First-principles data

crystal, system, theory, result
transition state 3 in the aqueous-phase Hf–O scission of the HfO2 model cluster Hf(OH)3-OHf(OH)3 by H3PO4, "no further explicit waters, etchant at 1 mol/L, a path on which the metal first binds the new group; at this point: H transfer", ωB97M-V/SMD//B3LYP-D4, Hf-O Wiberg bond order (bond to the leaving group) 0.56; intrinsic atomic orbital partial charge on the central hafnium atom 1.84 e; IAO charge q(O) of the leaving atom -0.83 e
first transition state in the aqueous cleavage of the Hf-O bond of Hf(OH)3-OSi(OH)3 (a cluster model of a silicate of Hf) by F⁻, "3 further explicit waters, etchant at 1 mol/L, a path on which the metal first binds the new group; at this point: Hf-F forms", ωB97M-V/SMD//B3LYP-D4, Hf-O Wiberg bond order (bond to the leaving group) 0.66; bond order (Wiberg) of the nascent Hf–F bond 0.12
TS1 structure for attack of HF on Hf(OH)3-OHf(OH)3 (a molecular model of HfO2) leading to Hf–O cleavage in water, "4 further explicit waters, etchant at 1 mol/L, a path on which the metal first binds the new group; at this point: Hf-F forms", ωB97M-V/SMD//B3LYP-D4, Hf-O Wiberg bond order (bond to the leaving group) 0.51; intrinsic atomic orbital partial charge on the central hafnium atom 1.81 e; IAO charge q(O) of the leaving atom -0.81 e; bond order (Wiberg) of the nascent Hf–F bond 0.06
HfO2 cluster model Hf(OH)F2-OHf(OH)3 in the intermediate state of its Hf–O bond-breaking reaction with HF in water, "3 further explicit waters, etchant at 1 mol/L, a path on which the metal first binds the new group; at this point: with the bond whole and a new group other than water on the metal", ωB97M-V/SMD//B3LYP-D4, Hf-O Wiberg bond order (bond to the leaving group) 0.48; intrinsic atomic orbital partial charge on the central hafnium atom 1.85 e; IAO charge q(O) of the leaving atom -0.82 e